Computed values

Task: estimate the DFT (r2SCAN) result for Ba2IrGa6 [P-3m1].
Answer: ⟨q_Bader⟩(Ba) 1.20 e, ⟨q_Bader⟩(Ir) -1.42 e and ⟨q_Bader⟩(Ga) -0.16 e

Task: estimate the DFT (r2SCAN) result for CaCrNb2N4 [Cmcm].
Answer: maximum sphere-projected spin moment 1.19 μB